First-principles data

compound, space group, case, method, result
HfMoN, P3m1, -, SevenNet-l3i5 (machine-learned potential), lowest zone-center optical phonon frequency (negative if imaginary) 126.9 1/cm
chernovite (YAsO₄), -, -, PBE, "lowest zone-center optical phonon frequency (negative if imaginary) 97.24 1/cm; relative permittivity εr (electronic contribution, averaged over directions) 3.595; orientationally averaged refractive index in the long-wavelength limit 1.896; signed birefringence (nε − nω) 0.143"
Li₂TaSbO₆, R3, -, MACE-MPA-0 (machine-learned potential), lowest zone-center optical phonon frequency (negative if imaginary) 152.4 1/cm
IrCo, C2/m, -, MACE-MPA-0 (machine-learned potential), lowest zone-center optical phonon frequency (negative if imaginary) 100.8 1/cm
TiWO₅, Amm2, -, PET-OMat-S (machine-learned potential), lowest zone-center optical phonon frequency (negative if imaginary) -366.9 1/cm
CdZnSe2, P3m1, +0.5% biaxial strain in the (0001) plane, Stillinger-Weber (force field), lowest zone-center optical phonon frequency (negative if imaginary) 73.23 1/cm
Zn₂AsBr, R3m, [0001]–[11̄00] shear strain: +1.5%, LDA, lowest zone-center optical phonon frequency (negative if imaginary) 39.80 1/cm
LiBS₂, P3m1, "+2% [0001] uniaxial strain, lateral dimensions fixed", LDA, lowest zone-center optical phonon frequency (negative if imaginary) 123.3 1/cm